- amorphous InGaZnO4 with 6.9 OH per nm², surface O atom (bonded to H and Ga, and to Si of the adsorbate; donating an H bond to O; 0.4 Å above the adsorbate-free surface's top heavy atom) beside intact adsorbed SiH2Cl2, coverage 0.86 per nm²: HSE06 ΔSCF on r2SCAN+rVV10 geometries (remark: its lab check passed, but had no case like this; one small patch, and a learned potential made the glass; the surface is metastable, as it has a lower form; at best metastable, as a reacted form is lower) O 1s core ionization energy (relative to the vacuum level of the surface with no adsorbate, calibrated using one experimental peak) 537.60 eV, binding energy offset of the oxygen 1s photoemission peak from the substrate's own peak 3.07 eV
- the reaction C2* → 2 C* on Ir(211): harmonic transition-state theory on rev-vdW-DF2 (remark: this method missed its lab check on barriers) log10(k_f/s⁻¹) at 200 °C -2.5, log10(k_f/s⁻¹) at 300 °C 0.2, log10(k_f/s⁻¹) at 400 °C 2.1, log10(k_rev/s⁻¹) at 300 °C, per site at unit coverages 1.1
- clean TiN(100), reaction [C5H7O2]* + Ru(EtCp)2 → EtCp* + [C5H7O2]Ru(EtCp)* (Ru(EtCp)2 = bis(ethylcyclopentadienyl)ruthenium) at a full inhibitor layer of acetylacetone (enol) (bound by Hacac → C5H7O2* + ½ H2; 3.4 per nm²), lateral cell area 1.78 nm², under 10 Pa of gas: transition-state theory on rev-vdW-DF2//r2SCAN+rVV10 (remark: not checked against measurements; a structure isn't fully relaxed; a surface atom is drawn up, over an unknown barrier; from a constrained structure, not a true saddle; its electronic state is in doubt; with estimated vibrations) activation energy of the reaction from the adsorbed state, from the local Arrhenius slope at 250 °C 7.94 eV, log10 of the forward rate constant from the adsorbed state (s⁻¹) at 250 °C -63.0, log10 of the reactive uptake coefficient at 250 °C -77.2
- amorphous 4:2:3 indium-gallium-zinc oxide, O atom (bonded to 1 In, 2 Ga and 1 Zn; 3.41 Å from the defect) at an O vacancy (charge +2; the missing O was bonded to 3 In; nearest metals In at 2.3 Å, In at 2.4 Å, In at 2.7 Å, Ga at 3.0 Å and Zn at 3.1 Å): r²SCAN (remark: not checked against measurements; a learned potential made the glass; includes a lasting rearrangement of the glass; without the cell's charged background, about 0.2 eV higher per unit of positive charge; with the core hole its sign may differ) initial-state O 1s core-level shift (CLS) from the mean O binding energy in the defect-free film 0.86 eV, O 1s BE shift (initial state only, same atom, defective minus pristine) 0.15 eV
- a-HfO2 (6.7 OH/nm²), reaction O-H* + Hf(OtBu)4 → O-Hf(OtBu)3* + tBuOH (Hf(OtBu)4 = tetrakis(tert-butoxo)hafnium) at a full inhibitor layer of (dimethylamino)trimethylsilane (bound by SiMe3(NMe2) + H* → SiC3H9* + C2H7N; 2.5 per nm²), less one molecule per cell,, slab cell with a surface area of 1.19 nm²: ωB97M-V//r2SCAN+rVV10 (remark: not checked against measurements; one patch of a glass that a learned potential made) transition-state energy referenced to the reactants at infinite separation 0.12 eV, shift of the transition-state energy by the inhibitor, inhibited less uninhibited surface, each at its best site 2.24 eV, reaction energy to the adsorbed products, relative to the separated reactants -0.25 eV, net reaction energy with reactants and products at infinite separation -0.47 eV
- gas-phase dissociative electron attachment e⁻ + GaMe3(SMe2) → GaMe3⁻ + Me2S: B2GP-PLYP-D3(BJ)//ωB97X-D3(BJ) (remark: not checked against measurements) thermodynamic threshold energy at 0 K 0.80 eV
- an isolated pair of neutral Zn and Cs atoms, lowest electronic state found, spin-unrestricted: scalar-relativistic r2SCAN number of excess majority-spin electrons at a distance of 0.7 Å 1, number of excess majority-spin electrons at a distance of 0.8 Å 1, number of excess majority-spin electrons at a distance of 0.9 Å 1, number of excess majority-spin electrons at a distance of 1 Å 1, number of excess majority-spin electrons at a distance of 1.1 Å 1, number of excess majority-spin electrons at a distance of 1.2 Å 1
- cubic AlNi [Pm-3m, no. 221], Ti diffusing by the vacancy mechanism, on the Al sublattice, in a pair with one Al vacancy: PBEsol on r2SCAN geometries (remark: not checked against measurements; an upper bound; activation energies built on it missed their lab check) migration energy for three-dimensional diffusion 2.01 eV, maximum saddle-point energy of the dopant-moving jumps, with the lowest dopant–vacancy pair as zero 1.89 eV
- surface reaction AlHCl_ads → AlH_ads + Cl_ads on single-crystal Mo(110): harmonic transition-state theory on RPBE//rev-vdW-DF2 (remark: further bonds break past the saddle) log10(k_f/s⁻¹) at 200 °C 4.9, log10(k_f/s⁻¹) at 300 °C 6.1, log10(k_f/s⁻¹) at 400 °C 7.0, log10(k_rev/s⁻¹) at 300 °C, per site at unit coverages 8.9
- single Al atom on suspended 1H-MoS2 monolayer with a nearest opposite-face pair of S vacancies at 2% biaxial tension, in the ground-state configuration: r2SCAN+rVV10 normal distance to the central plane of the 2D layer 1.56 Å, Al Bader charge 1.24 e, Hirshfeld spin moment of Al 0.09 Bohr magnetons, total spin moment of the cell 1 Bohr magnetons, shortest Al–Mo interatomic distance 2.46 Å
- cubic BAs [F-43m, no. 216], Cl_As defect: r2SCAN with HSE06 band edges (remark: a lower state may be missing) zero-phonon line for electron capture in charge state +1 0.92 eV, d_FC (electron capture, initial charge state +1) 0.13 eV, mean phonon energy ħω for electron capture at q = +1 54 meV, lower bound on the Huang–Rhys factor S for electron capture in charge state +1 2.4, classical nonradiative multiphonon (NMP) barrier for electron capture in charge state +1 1.20 eV, 300 K emission peak width (FWHM) for capture of a CBM electron by the +1 charge state 0.22 eV
- regular Si-Si bond near the SiO2/Si0.75Ge0.25(001) interface with Si0.75Ge0.25 strained to Si, 1.6 Å into the Si0.75Ge0.25 from interface 1, total charge 0, reaction: Si-Si + HF → Si-F + H-Si: HSE06 (remark: one path at one site in one model; not checked against measurements) activation energy of the forward reaction 2.14 eV